compound, space group, case, method, remark, result
fluorine in-diffusion at Pd(111), -, "F at 1.7 atoms/nm², initial state the most stable surface site, final state the most stable site 2.15–4.3 Å beneath the surface", r²SCAN+rVV10 + harmonic transition-state theory on rescaled rev-vdW-DF2 geometries and vibrations, not checked against measurements; the saddle leads to a state with a displaced host atom, log₁₀ rate constant (s⁻¹) at 200 °C -28.6; log₁₀ rate constant (s⁻¹) at 300 °C -21.5; log₁₀ rate constant (s⁻¹) at 400 °C -16.6
cubic Y2O3, No. 206, "Bi-on-Y substitution (BiY), lowest-energy structure taken separately for each charge", r2SCAN, not checked against measurements, "lowest principal value of the force dipole tensor at defect charge q = 0 (positive when it dilates the crystal) 4.6 eV; intermediate principal elastic dipole component, charge 0 (sign convention: positive = expansive) 4.6 eV; highest principal component of the elastic dipole tensor, P_max (charge state 0, positive for expansion of the host) 5.2 eV"
hexagonal TaN, No. 189, "vacancy-mediated Hf diffusion, replacing tantalum, with a tantalum-site vacancy as its partner", PBEsol on r²SCAN geometries, not checked against measurements; activation energies built on it missed their lab check, "E_m in the (001) plane 3.69 eV; upper bound on the 3D migration barrier 4.25 eV; maximum saddle-point energy of the dopant-moving jumps, with the lowest dopant–vacancy pair as zero 3.07 eV"
reaction ZrCp2* + H* → Zr(Cp)* + CpH* on Al-terminated D023-ZrAl3(110), -, -, harmonic transition-state theory on optB88-vdW//rev-vdW-DF2, "the same calculation in rev-vdW-DF2 missed its lab check on barriers; the path may rise further; only an estimate, as no saddle converged", "base-10 logarithm of the per-site forward rate constant in s⁻¹ at 200 °C and unit coverages -0.8; base-10 logarithm of the per-site forward rate constant in s⁻¹ at 300 °C and unit coverages 1.5; base-10 logarithm of the per-site forward rate constant in s⁻¹ at 400 °C and unit coverages 3.2; log10 of the reverse rate constant in s⁻¹ at 300 °C, per site at unit coverages 0.3"
amorphous Ga2O3, -, "Ga atom (bonded to 4 O; 3.34 Å from the defect) at an O vacancy (charge +2; the missing O was bonded to 3 Ga; nearest metals Ga at 1.7 Å, Ga at 2.0 Å, Ga at 2.8 Å, Ga at 3.3 Å and Ga at 3.3 Å)", LAK on r²SCAN geometries, "such values missed their lab check; a learned potential made the glass; includes a lasting rearrangement of the glass; the sign means little, as η is near 1", quadrupole interaction constant C_Q of the ⁷¹Ga nucleus 19.9 MHz
hexagonal MoTe2, -, Br-on-Te substitution (BrTe), HSE06, this method missed its lab check on levels, zero-phonon line for hole capture in charge state 0 0.77 eV; lattice relaxation energy for hole capture by the 0 charge state 0.18 eV; mean phonon energy ħω for hole capture at q = 0 21 meV; lower-bound Huang-Rhys factor for capture of a hole by the defect with charge 0 8.5; classical barrier for nonradiative hole capture in charge state 0 0.48 eV; vertical emission energy for radiative hole capture by the 0 state 0.59 eV
α-quartz SiO2(10-10) with 7.6 × 10¹⁴ vicinal silanols cm⁻², -, "etch step (*O)Si(OH)3 + H2O(g) → *OH + Si(OH)4(g) (H2O breaking the last Si-O back bond, with a neighbouring group of the surface as the proton's relay; once the site has reacted with 2 H2O), cell area 1.31 nm²", HSE06-D3(BJ)//r²SCAN+rVV10 with a CCSD(T) cluster correction, r2SCAN+rVV10 missed its lab check on barriers, E_act (adsorbed reactants → TS) 2.14 eV; energy of the transition state with respect to the infinitely separated reactants 1.40 eV; reverse barrier from the adsorbed products 1.61 eV
the reaction RhCl(PF3)2* + B* → Rh(PF3)2* + BCl* on Rh(211) precovered with 11.2 B per nm², -, 1.78 nm² cell, optB88-vdW//rev-vdW-DF2, the same calculation in rev-vdW-DF2 missed its lab check on clean surfaces' barriers; the surface itself rearranges; a bond is so stretched that an adsorbate may be little more than its pieces; it may split as it lands, "E_TS − E_IS, with the reactants adsorbed separately as the initial state 0.66 eV"
the aqueous cleavage of the Ge-O bond of Ge(OH)F2-OSiH3 (a cluster model of SiGe's oxide) by HF with H3O⁺, -, "3 further explicit waters, etchant at 1 mol/L, its parts already together, associative path", ωB97M-V/C-PCM//B3LYP-D4, this method missed its lab check, "free energy of activation ΔG_act (25 °C, max. rise from reactants or any prior minimum) 36.7 kJ mol⁻¹; base-10 logarithm of the per-bond Eyring rate in s⁻¹ at 25 °C and a pre-associated etchant concentration of 1 mol L⁻¹ 6.4"
Cl on O's site in amorphous Ga-Zn oxide (Ga:Zn = 2:1), -, "at an O site originally bonded to Ga at 1.85 Å, Ga at 2.03 Å, Zn at 2.12 Å, Zn at 2.15 Å", r2SCAN, a learned potential made the glass; not checked against measurements; one site in one model, "Fermi level, counted upwards from the conduction band minimum, at which the ion takes two electrons and parts into a neutral O vacancy and a distant ion (charge +1) 0.63 eV"
c-Si, -, "Te–Ga complex (TeSi–GaSi), charge 0, spin 1/2, about C3v symmetry, nucleus: Ga with 3 Si at 2.37 Å and 1 Te at 2.72 Å, part of the defect, 4.32 Å from the atom with the most spin", r²SCAN on HSE06 geometries, the cell is far too small for this state; sensitive to the k-mesh, ∫(ρ↑ − ρ↓) dV over the atom's Voronoi cell 0.015 electrons
the aqueous cleavage of the Si-N bond of Si(OH)3-NHSi(NH2)3 (a cluster model of silicon nitride) by OH⁻, -, "3 further explicit waters, etchant at 1 mol/L, associative path", ωB97M-V/C-PCM//B3LYP-D4, this method missed its lab check, "ΔG of the reactant complex vs. separated reactants (25 °C) 8.1 kJ mol⁻¹; first transition-state free energy referenced to the reactants at infinite separation (silicon–oxygen bond formation, 25 °C) 43.7 kJ mol⁻¹; relative Gibbs energy of intermediate 1 (adduct, 25 °C, separated reactants = 0) 25.6 kJ mol⁻¹; G(TS2) − G(separated reactants) for H transfer at 25 °C 55.7 kJ mol⁻¹; Gibbs free energy change from the separated reactants to the second intermediate, an adduct, at 25 °C 35.9 kJ mol⁻¹; Gibbs free energy of TS3 (Si-N bond cleavage and H transfer) relative to the separated reactants at 25 °C 35.5 kJ mol⁻¹"
cubic InP, No. 216, "P–Cd complex (PIn–CdIn), charge -1, C1 symmetry, local vibrational mode: the 7th highest of 10, mostly of atoms other than the defect's P, in a phonon gap", r2SCAN, "its lab check passed, but had no case like this", ν_harm 266 cm⁻¹
CHCHCCHC/NiAl(100) (Al-terminated), -, -, rev-vdW-DF2, -, smallest bond length between C of the adsorbate and Al of the surface 1.95 Å; d_max(C-C) within the adsorbate 1.44 Å; longest C-H bond length in the adsorbate 1.11 Å
HfZrO4, No. 7, "H–W complex (H_i–W_Hf), polar orthorhombic phase, Hf and Zr in alternate (001) planes, charge -2, spin 1/2, about C1 symmetry, nucleus: H with 1 W at 1.71 Å, 1 Zr at 2.16 Å and 1 Hf at 2.21 Å, part of the defect, 1.71 Å from the atom with the most spin", HSE06, -, ¹H isotropic hyperfine coupling constant -32.5 MHz; electron–nuclear dipolar coupling A_dip of ¹H (A∥ = A_iso + 2A_dip) 10.5 MHz; ∫(ρ↑ − ρ↓) dV over the atom's Voronoi cell 0.030 electrons; N_s↑ − N_s↓ in the atom's PAW sphere -0.008 electrons; N_p↑ − N_p↓ in the atom's PAW sphere 0.001 electrons
w-AlN, -, "N–Zr complex (N_i–Zr_Al), charge -1, spin 1/2, about C1 symmetry, nucleus: N with 3 Al at 1.76 to 2.00 Å and 1 Zr at 2.05 Å, part of the defect, 2.06 Å from the atom with the most spin", HSE06, this charge is never the stable one, principal component of A(¹⁴N) with the smallest absolute value 14.3 MHz; ¹⁴N principal hyperfine coupling constant (middle by magnitude) 14.6 MHz; ¹⁴N hyperfine A-tensor eigenvalue with the largest absolute value 81.3 MHz; core contribution to A_iso(¹⁴N) -22.6 MHz
amorphous phase of In-Ga-Zn-O with 1:3:2 cation stoichiometry, -, "O atom (bonded to 2 Ga and 1 Zn; 3.66 Å from the defect) at an O vacancy holding two H (charge +2; as one H on metal and a hydroxyl; the missing O was bonded to 2 Ga and 2 Zn; nearest metals Zn at 1.5 Å, Ga at 1.9 Å, Zn at 2.2 Å, Ga at 2.3 Å and Ga at 3.3 Å)", HSE06 on r²SCAN geometries, such values missed their lab check; a learned potential made the glass, ¹⁷O quadrupolar coupling constant C_Q 4.70 MHz
beta-Si3N4, -, "Si–Mg complex (SiN–MgSi), charge -1, C1 symmetry, local vibrational mode: the highest of 6, mostly of atoms other than the defect's Mg", r2SCAN, the structure may be metastable in r2SCAN, ν_harm 1265 cm⁻¹; harmonic vibrational frequency with one ¹⁴N atom 1.94 Å from the defect's Mg replaced by ¹⁵N 1238 cm⁻¹
"thermal ALD of Ir on Ir(100) from Ir(hfac)(CO)2, then O2, then H2", -, "doses: 10 Pa for 2 s then 100 Pa for 10 s then 100 Pa for 10 s, with 5 s purges, hfac: hexafluoroacetylacetonate", a mean-field microkinetic model on rev-vdW-DF2 (worse than guessing on published processes), "this model missed its lab check; the model has no sink for the precursor's carbon, so any that stays limits growth; self-limited growth; the cycles swing, perhaps falsely, and their mean is taken", net Ir loading per cycle at T = 200 °C 1.4 atoms/nm²
cubic OsAl, No. 221, "vacancy-mediated La diffusion, replacing aluminum, with an aluminum-site vacancy as its partner", RPBE on r²SCAN geometries, the same calculation in r2SCAN missed its lab check; an upper bound, diffusion activation energy at constant vacancy concentration 3.15 eV
Mo occupying W sites at the (211) twin boundary of C11b WSi2, -, "solute on the W site 1.6 Å away from the interface plane, boundary area of 0.85 nm² per solute atom", r2SCAN, not checked against measurements, E_seg relative to a substitutional site in bulk WSi2 (negative if bound) 0.01 eV
amorphous In-Ga oxide (In:Ga = 2:1), -, "O atom (bonded to 2 In and 2 Ga at 1.85 to 2.23 Å), defect-free, quenched sample 8", HSE06 on r²SCAN geometries, such values missed their lab check; a learned potential made the glass, ¹⁷O quadrupolar coupling constant C_Q 3.03 MHz
sapphire (Al2O3), -, "La–Cl complex (LaAl–ClO), charge 0, spin 1/2, about C1 symmetry, nucleus: O with 4 Al at 1.86 to 2.09 Å and 1 La at 2.81 Å, 2.81 Å from the atom with the most spin", HSE06, this charge is never the stable one, ¹⁷O Fermi contact term -67.0 MHz; ¹⁷O dipolar hyperfine coupling T (A∥ = a_iso + 2T) -3.67 MHz; nuclear quadrupole coupling constant of ¹⁷O 1.47 MHz; EFG asymmetry parameter η 0.87; ∫(ρ↑ − ρ↓) dV over the atom's Voronoi cell 0.047 electrons; N_s↑ − N_s↓ in the atom's PAW sphere 0.007 electrons
reaction Al(Me-amd)* → Al* + Me-amd* on Al-terminated Ni2Al3(10-11), -, "Me-amd: N,N'-dimethylacetamidinate", rev-vdW-DF2, this method missed its lab check, activation energy from the adsorbed reactant 0.66 eV